orthorhombic In<sub>2</sub>AgSb (Amm2, #38); DFT (PBEsol); calculated band gap E<sub>g</sub> 0.00 eV
trigonal BaFeRhO<sub>6</sub> (P312, #149), external pressure of 1.5 GPa; DFT-LDA; calculated band gap E<sub>g</sub> 0.00 eV
E-phase TiNiSi; OFR2; calculated band gap E<sub>g</sub> 0.00 eV
TiSOCl6 (P-1), at 2 GPa; HSEsol; calculated band gap E<sub>g</sub> 3.43 eV